| Crystal | System | Functional | Remark | Free-surface minus interface segregation energy per solute atom (Rice-Wang, negative = embrittling), with the solute on the Ru fracture surface [eV] | Areal change in interface separation energy caused by the solute, solute left on the Ru surface [J m-2] |
|---|---|---|---|---|---|
| Si at the Ru(0001)/β-Si3N4(0001) coincidence interface | one solute per 1.58 nm² of interface, lattice-matched at 25:3 surface cells with a 30° twist, mismatch strain of 2.6% and 2.6% taken up by Si3N4 | r2SCAN | this method missed its lab check; an idealized interface, with no sites tried inside the Si3N4 | -0.10 | -0.01 |